Within r2SCAN on r2SCAN+rVV10 geometries, a surface Si atom (bonded to 3 Si, and to Sn of the adsorbate; level with the adsorbate-free surface's top heavy atom) beside the adsorbed product of the step Si-H* + Sn(NMe2)4 → Si-Sn(NMe2)3* + HNMe2 on H–Si(100)(2×1) with one Si–H bond per dimer atom (coverage 0.85 per nm²) (remark: the product may have lower forms) is found to have a Bader charge on Si in the ground state of -0.12 e and a Bader charge on core-ionised Si, counting the hole's positive charge of -1.27 e.
Within r2SCAN on r2SCAN+rVV10 geometries, a Si atom (bonded to 3 H, and to 2 Ni of the surface) of intact adsorbed SiH3 on bare NiAl(110) (coverage 1.08 per nm²) is found to have a Bader charge on Si in the ground state of 1.69 e, a Bader charge on core-ionised Si, counting the hole's positive charge of 0.61 e and a Bader electrons gained by the adsorbate upon core-hole creation (overestimates the charge transfer) of 1.11.
A Si atom (in C7H18NSi, which has no bond to the surface; bonded to N and 3 C) of reacted trimethyl(pyrrolidino)silane (turned into C7H18NSi (with H from the slab, with no bond to the surface)) on amorphous SiO2 with 4.1 OH per nm² (coverage 0.69 per nm²) was studied in r2SCAN on r2SCAN+rVV10 geometries (remark: one small patch, and a learned potential made the glass; the surface is metastable, as it has a lower form; other products may be lower), where its Bader charge on Si in the ground state equals 2.85 e, its Bader charge on core-ionised Si, counting the hole's positive charge equals 2.01 e and its Bader electrons gained by the adsorbate upon core-hole creation (overestimates the charge transfer) equals 0.05.
A surface Si atom (bonded to 3 Co and 2 Si, and to C of the adsorbate; 1.4 Å below the adsorbate-free surface's top heavy atom) beside reacted CF (split into C (on Si) and F (on Si)) on clean Si-Co-Si trilayer-terminated CoSi2(111) (coverage 0.91 per nm²) was studied in r2SCAN on r2SCAN+rVV10 geometries (remark: other products may be lower), where its Bader charge on Si in the ground state equals 0.97 e and its Bader charge on core-ionised Si, counting the hole's positive charge equals -0.10 e.
Within r²SCAN, a H interstitial defect (H_i) in beta-silicon nitride (charge +1, atom: Si with 4 N at 1.71 to 1.83 Å, 2.2 Å from the defect) is found to have a ground-state Bader charge of Si of 3.08 e and a change in Si Bader charge relative to the perfect crystal of 0.00 e.
A surface Si atom (bonded to 3 C, and to Hf of the adsorbate; 0.1 Å above the adsorbate-free surface's top heavy atom) beside the adsorbed product of the step Si-H* + HfCl4 → Si-HfCl3* + HCl on 4H-SiC(0001) with a full monolayer of hydrogen atop the surface silicon atoms (coverage 1.02 per nm²) was studied in r2SCAN on r2SCAN+rVV10 geometries (remark: the product may have lower forms), where its Bader charge on Si in the ground state equals 1.63 e and its Bader charge on core-ionised Si, counting the hole's positive charge equals 0.87 e.
A Si atom (in Cl2Si; bonded to 2 Cl, and to 3 Ir of the surface) of reacted Si2Cl6 (split into Cl2Si (on Ir), Cl3Si (on Ir) and Cl (on Ir)) on pristine Ir(111) (coverage 0.98 per nm²) was studied in r2SCAN on r2SCAN+rVV10 geometries (remark: other products may be lower), where its Bader charge on Si in the ground state equals 2.15 e, its Bader charge on core-ionised Si, counting the hole's positive charge equals 1.02 e and its Bader electrons gained by the adsorbate upon core-hole creation (overestimates the charge transfer) equals 1.73.
A Si atom (in C3H7Cl2Si; bonded to C and 2 Cl, and to 2 Cu of the surface) of reacted Si(nPr)Cl3 (split into C3H7Cl2Si (on Cu) and Cl (on Cu)) on pristine Cu(111) (coverage 1.14 per nm²) was studied in r2SCAN on r2SCAN+rVV10 geometries (remark: other products may be lower), where its Bader charge on Si in the ground state equals 1.97 e, its Bader charge on core-ionised Si, counting the hole's positive charge equals 1.17 e and its Bader electrons gained by the adsorbate upon core-hole creation (overestimates the charge transfer) equals 0.96.